DFT results

LDA gives GaIr$_5$Ta$_4$ (C2/m) a net magnetic moment of 0.0 μB/atom.
PBEsol gives UPt3 (P63/mmc) a bulk modulus of 226 GPa. In experiments on it, the bulk modulus is 208 GPa (hexagonal, adiabatic, approximate).
HSE06 predicts that MoNa$_2$O$_4$ (Fddd) has a computed least direct gap of 5.69 eV and a computed band gap with spin-orbit coupling of 5.66 eV. In the lab, MoNa2O4 (Fd-3m) shows an optical gap of 4.57 eV (absorption edge from [F(R)hv]^2 plot, UV-Vis diffuse reflectance).
r2SCAN with the RPA's correction gives L12 Pt$_3$Ti (Pm$\bar{3}$m) a mean energy of a set of vacancies with the RPA's correction of 1.49 eV.